Simulation summary

compound	space group	case	theory	remark	magnetization M [μ_B/atom]
strontium nickel oxide (Sr2NiO4)	I4/mmm	-	HSE06	-	0.02
Fe-Co-Ni compound Fe5CoNi4	P4/mmm	-	HSE06	-	1.97
Pt4Ni3Sn	I4/mmm	(100) surface, 5.8 Å film	AM05	doubtful	0.26
Ir4CoAl5	P4/mmm	(110) surface, 4.2 Å film	PBEsol	-	0.12
thallium iron bromide (TlFeBr4)	Pnna	(001)-oriented surface, thickness t = 15.2 Å	PBEsol	not the ground state	0.83
Ir-Co-Ag compound IrCo2Ag	R-3m	(11-20)-oriented surface, thickness t = 5.3 Å	r2SCAN	-	1.06
barium manganese silicide (Ba2MnSi3)	Fmmm	-	r2SCAN+rVV10	-	0.69
Co-Pt-Al compound CoPtAl6	Cm	-	rMGGAC	-	0.19
Ta-Nb-Co compound TaNb2Co9	-	(0001) thin film, ~12 Å thick, indexed on the ordered crystal's axes	SCAN+rVV10	-	0.54
CrTiSiN	R3m	(11-20) surface, 5.8 Å film	HISS	-	0.85
manganese cobalt aluminum silicide (Mn2Co4AlSi)	C2/m	-	r2SCAN	-	1.13
Rh-Co-Sn compound Rh2CoSn	I4/mmm	(100)-oriented surface, thickness t = 6.0 Å	PBEsol	-	0.58
Mn-Au-Ag compound MnAu2Ag	I-4m2	(100)-oriented surface, thickness t = 4.0 Å	TASK	-	1.22
BaSrZrMnO6	F-43m	-	r2SCAN	not the ground state	0.30
Fe2RuIr8	C2/m	-	LDA	not the ground state	0.40
cobalt germanide (Co3Ge2)	R-3m	(10-11)-oriented surface, thickness t = 16.6 Å	PBEsol	-	0.25